GaPdSc (Pnma, #62)
functional: SCAN+rVV10
heat of formation: -1.0 eV/atom

Ca8Li6AlCd (Cmmm)
functional: r2SCAN meta-GGA
heat of formation: -0.1 eV/atom

Sb2TeZn (R3m, #160)
functional: PBEsol+D3
heat of formation: -0.1 eV/atom

Ru3CoNiAl5 (P4mm)
functional: r2SCAN meta-GGA
heat of formation: -0.7 eV/atom

NiPdTa (Pmmn, #59)
functional: r2SCAN meta-GGA
heat of formation: -0.4 eV/atom

WTi2O6 (C2)
functional: HSE06 hybrid DFT
remark: doubtful: it includes the strain energy of another functional's geometry
heat of formation: -2.5 eV/atom

VW3Se5Te3 (P3m1)
functional: r2SCAN+rVV10
heat of formation: -0.3 eV/atom

Pt2Se5TeTi (P3m1, #156)
functional: DFT-LDA
remark: doubtful: it includes the strain energy of another functional's geometry
heat of formation: -0.5 eV/atom

AsF6K2Rb (Fm-3m, #225)
functional: PET-MAD-S 1.6 (machine-learned potential)
heat of formation: -2.6 eV/atom

K2ScTlCl6 (R3), R3 order with 30% unlike pairs
functional: DFT (PBEsol)
heat of formation: -1.9 eV/atom

LaO3Sc (P3m1, #156)
functional: DFT (PBEsol)
heat of formation: -3.4 eV/atom

TaNi3 (Pm-3m)
functional: MS2
heat of formation: -0.1 eV/atom

B4Cr2InNb (Pmmm, #47)
functional: N12
heat of formation: -0.5 eV/atom

ClMnMoS4 (P4/nmm, #129)
functional: HSE06 hybrid DFT
remark: doubtful: it includes the strain energy of another functional's geometry
heat of formation: -0.4 eV/atom

Cd3OSi (Imma, #74)
functional: HSE06 hybrid DFT
remark: doubtful: it includes the strain energy of another functional's geometry
heat of formation: -0.1 eV/atom

AsSeU (P4/nmm, #129)
functional: AM05
heat of formation: -0.9 eV/atom